Zn diffusion along the Σ3 (111)[1-10] symmetric tilt grain boundary in bcc Mo
functional: PBEsol
remark: the same calculation in r2SCAN missed its lab check
Q = E_f + Em along [1-10] (E_f = 0 if no defect must form): 1.91 eV
Q = E_f + Em along [11-2] (E_f = 0 if no defect must form): 1.91 eV
activation energy in the easiest direction minus the bulk value: -2.27 eV
lowest grain-boundary diffusion activation energy relative to bulk, including the segregation energy: -2.78 eV

gas-phase dissociative electron attachment e⁻ + TiCp(NH2)2 → Ti(NH2)2⁻ + Cp
functional: CCSD(T)//ωB97X-D3(BJ)
remark: not checked against measurements; spin-contaminated
thermochemical onset at 0 K: 3.97 eV

polar orthorhombic (Pca21) ZrO2 with Al on 6.25% of the cation sites and H on 3.12% of the anion sites, stress-free, one quasi-random Zr30Al2O62H2 cell, single domain, axis 1 the long one and 3 along the polarization as counted from fluorite
functional: r²SCAN+rVV10
clamped-ion piezoelectric coefficient e33: 0.61 C m⁻²
relaxed-ion minus clamped-ion piezoelectric constant e33: -2.59 C m⁻²
C33 (clamped-ion): 417 GPa

baddeleyite-type hafnium dioxide, O-site S neighboring Hf-site In, charge 0, spin 1/2, on the O site with 3 Hf at a mean 2.08 Å, about C1 symmetry, nucleus: S with 1 In at 2.36 Å, 2 O at 2.36 to 2.62 Å and 3 Hf at 2.46 to 2.84 Å, part of the defect and with the most spin
functional: PBEsol on HSE06 geometries
remark: this charge is never the stable one
e²Qq/h of ³³S: -26.5 MHz
N↑ − N↓ in the atom's Voronoi cell: 0.437 electrons

diffusion of the interstitial N along the (211) twin boundary in C11b MoSi2
functional: r2SCAN
remark: not checked against measurements
migration barrier Em, [1-20] direction: 0.97 eV
migration barrier Em, [21-5] direction: 0.97 eV
migration barrier along the easiest direction, referenced to bulk: 0.01 eV
migration barrier in the easiest direction minus the bulk's, plus the segregation energy: -2.35 eV

wurtzite AlN [P63mc], Hf on Al's site next to interstitial H, charge -1, C1 symmetry, local vibrational mode: the highest of 3, mainly a stretch of Hf-H
functional: HSE06 at r²SCAN's lattice
harmonic frequency: 1840 1/cm

short-circuited Pt(001)/PbTiO3(001)/Pt(001) capacitor with a tetragonal P4mm film, 17-cation-plane film, PbO-ended, fcc Pt epitaxially strained to the film, abrupt interfaces, one polar domain, outermost cation layer at the top interface 100 % Ba, positive bound charge at the top interface, planes numbered from the negatively charged bottom interface
functional: r²SCAN+rVV10
remark: not checked against measurements
out-of-plane polar offset Δz(cation–anion) at cation plane 7: 0.34 Å
out-of-plane polar offset Δz(cation–anion) at cation plane 8: 0.26 Å
out-of-plane polar offset Δz(cation–anion) at cation plane 9: 0.33 Å
out-of-plane polar offset Δz(cation–anion) at cation plane 10: 0.26 Å
out-of-plane polar offset Δz(cation–anion) at cation plane 11: 0.34 Å
out-of-plane polar offset Δz(cation–anion) at cation plane 12: 0.26 Å

substitutional Sn at the Si site 2.1 Å below the Sc-terminated ScSi(010) surface, axis convention c < a < b
functional: BEEF-vdW on rescaled rev-vdW-DF2 geometries
remark: the same calculation in rev-vdW-DF2 missed its lab check on pure metals; reference state: run without spin, though it may be magnetic
segregation energy relative to the equivalent site 5.4 Å below the surface (negative if this site is favored): -0.08 eV

(001)-oriented polar orthorhombic Hf0.5Zr0.5O2 (space group Pca2_1) between short-circuited (110)-oriented tungsten electrodes, 8 cation planes thick, ordered alloy, bcc W strained to fit the film, single domain, polarization counted from cubic fluorite, with Si in place of all the outermost cations at its top interface
functional: RPBE on r²SCAN+rVV10 geometries
remark: not checked against measurements; an interface reacted; such voltages were far off in lab checks, mostly with the wrong sign
built-in potential at zero displacement field (top minus bottom electron barrier): -0.13 V

monoclinic zirconium oxide [P21/c], Zr-site Sr neighboring O-site C, charge +1, spin 1/2, on the O site with 3 Zr at a mean 2.09 Å, about C1 symmetry, nucleus: Zr with 6 O at 2.00 to 2.30 Å and 1 C at 2.43 Å, 2.43 Å from the atom with the most spin
functional: HSE06
remark: this charge is never the stable one
⁹¹Zr quadrupole coupling constant CQ: -51.2 MHz
EFG asymmetry (Vxx − Vyy)/Vzz: 0.77
N↑ − N↓ in the atom's Voronoi cell: 0.067 electrons
s-projected spin magnetization within the atom's PAW sphere: 0.009 electrons
Np↑ − Np↓ in the atom's PAW sphere: 0.003 electrons
d-orbital spin population in the atom's PAW sphere: 0.041 electrons

Ru(0001) surface with a (2×2) overlayer of O in hcp hollows at 0.25 ML coverage, band of the symmetric Ru-C stretch of CH bonded to two C and Ru (one mode per cell) at the reacting site after the step RuCp2 → Ru(C5H5)* + C5H5*, cell covering 1.0 square nanometres
functional: PBEsol
remark: the product may have lower forms
bond length averaged over the stretching bonds: 2.172 Å

amorphous In-Ga-Zn oxide (In:Ga:Zn = 4:1:1), O atom (bonded to 1 In, 1 Ga and 2 Zn; 3.02 Å from the defect) at an O vacancy holding one H (charge +1; as H on metal; the missing O was bonded to 2 In, 1 Ga and 1 Zn; nearest metals Ga at 1.6 Å, Zn at 2.1 Å, In at 2.4 Å, In at 2.5 Å and Ga at 3.2 Å)
functional: LAK on r²SCAN geometries
remark: such values missed their lab check; a learned potential made the glass
nuclear quadrupole coupling constant C_Q of ¹⁷O: 3.10 MHz